1. Ag2SiO3 [P212121]: r2SCAN+rVV10 formation energy -1.6 eV per atom
2. OsRe4WC3 [P63mc, no. 186]: r2SCAN formation energy -0.1 eV per atom
3. Zr3ScN5 [P-1, no. 2]: r2SCAN formation energy -1.8 eV per atom
4. PdMgTe2 [P4/mmm, no. 123], without spin polarization: r2SCAN formation energy -0.6 eV per atom
5. ScAg8K5F32 [P422, no. 89]: r2SCAN formation energy -1.9 eV per atom
6. SnAt2 [P-3m1, no. 164]: r2SCAN formation energy -0.4 eV per atom
7. Sr4ON2 [Cmc21, no. 36]: r2SCAN+rVV10 formation energy -1.3 eV per atom
8. Ni12Bi8O37 [P23, no. 195]: r2SCAN formation energy -1.0 eV per atom
9. V13O16 [C2, no. 5]: r2SCAN formation energy -2.4 eV per atom
10. ZnBe3P2N6 [P1]: r2SCAN formation energy -1.0 eV per atom
11. Mg3B2N4 [Ibam, no. 72]: r2SCAN formation energy -1.1 eV per atom
12. Ti4YN5 [P3, no. 143]: r2SCAN formation energy -1.9 eV per atom
13. Ti3GaO6 [P-1, no. 2]: r2SCAN+U formation energy -2.9 eV per atom
14. NbAg2KSe4 [Ama2, no. 40]: HSEsol formation energy -0.8 eV per atom
15. WIn2O3 [R-3, no. 148]: r2SCAN formation energy -1.5 eV per atom
16. Ba3CS [C2, no. 5]: r2SCAN formation energy -1.0 eV per atom